DFT results

Within r²SCAN, AsIn (space group F-43m) ([100] tensile test at a constant confining pressure of 4 GPa, other stresses relaxed, stress and strain measured from the hydrostatically compressed state) is found to have a H(ε = 1%) − H(ε = 0) in tension of 0.4 meV/atom, a H(ε = 2.5%) − H(ε = 0) in tension of 2.7 meV/atom, a H(ε = 5%) − H(ε = 0) in tension of 11.1 meV/atom, a H(ε = 7.5%) − H(ε = 0) in tension of 25.7 meV/atom, a H(ε = 10%) − H(ε = 0) in tension of 46.6 meV/atom and a H(ε = 12.5%) − H(ε = 0) in tension of 74.3 meV/atom.